C1 N1 Zr2 (space group R-3m) was studied in PBEsol, where its density of states within about 0.2 eV of the Fermi level equals 0.251 states/eV per atom and its mean Fermi velocity equals 8.159 10⁵ m/s.

Within PBE, a (11-20)-oriented C2 Nb1 Ti1 surface (space group R-3m) (9.3 Å thick film) is found to have a work function of 3.9 eV.

Within HSEsol, neutral interstitial Li (Li_i) in Hf1 Mg1 O8 Ta2 (space group P2) (supercell size: 24 atoms) is found to have a theoretical widest gap near the Fermi level of 5.043 eV and a theoretical gap between filled and empty levels of 0.000 eV.

Within r2SCAN, B incorporated on the O sublattice (BO) in Ag1 O1 (space group P42/mmc) (-0.8% equibiaxial strain parallel to (001), B doping level 25%) (remark: doubtful: the average over energy may be far from the value at the Fermi level itself, and can even change the other way) is found to have a density of states within about 0.4 eV of the Fermi level of 0.268 states/eV per atom.

Ga6N5P (space group Cm) was studied in PBEsol, where its theoretical gap between filled and empty levels equals 0.000 eV.

LiNbO3-type ZnSnO3 (space group R3c) was studied in r2SCAN, where its formation energy equals -1.8 eV/atom.

ordered Sb2Se0.5Te2.5 (space group P-1) was studied in HSE06@PBE, where its theoretical widest gap near the Fermi level equals 0.535 eV and its theoretical gap between filled and empty levels equals 0.535 eV.

A neutral Ti interstitial in HfTiSSe3 (space group P3m1) (24-atom cell) was studied in optB88-vdW, where its density of states within about 0.4 eV of the Fermi level equals 0.420 states/eV per atom.

Within PBE, a (001)-oriented slab of As1 Mo1 (thickness ~10 Å, Ta replacing the outermost Mo atoms) is found to have a mean distance to the nearest neighbour of 2.524 Å, a height between the outermost atoms of 8.274 Å and a distance from a replaced site to the nearest atom of the rest of the film of 2.467 Å.

Au1 Cu1 Hf2 Zr2 (space group C2/m) was studied in PBEsol, where its formation energy equals -0.3 eV/atom.

A 2D sheet of Mo1 Se1 Te1 (space group R3m) (2 monolayers) was studied in HSE06@PBE, where its theoretical smallest direct gap equals 1.347 eV.

Ag incorporated on the Ru sublattice (AgRu) (site 1 of 2) in ordered W0.5Mo0.5Ru3 (space group P-6m2) (x_Ag = 5.56%) was studied in r2SCAN, where its lattice constant a equals 5.486 Å, its lattice constant c equals 4.354 Å, its mean distance from the doped site to its 12 nearest neighbours equals 2.757 Å and its change in volume per atom equals 0.765 %.

Within PBEsol, a (111)-oriented slab of Al3 Li1 (film thickness ~12 Å) (remark: doubtful) is found to have a density of states within about 0.2 eV of the Fermi level of 0.403 states/eV per atom.

N incorporated on the O sublattice (NO) (site 2 of 4) in Ba2 O9 Sn1 Sr1 Zr2 (space group Cmmm) (1/18 substitution) was studied in r²SCAN+rVV10, where its theoretical widest gap near the Fermi level equals 2.480 eV and its theoretical gap between filled and empty levels equals 1.220 eV.

Within PBE, Fe2CoPt3Ni2 (space group R3m) is found to have a density of 13.67 g/cm³, a mean distance to the nearest neighbour of 2.554 Å, a lattice constant a of 2.672 Å, a lattice constant c of 51.46 Å, a mean distance from Co to its 12 nearest neighbours of 2.629 Å and a mean distance from Pt to its 12 nearest neighbours of 2.720 Å.

Within PBEsol, the (010) surface of C54 TiSi2 (space group Fddd) (10.2 Å film) is found to have a density of states within about 0.2 eV of the Fermi level of 0.566 states/eV per atom.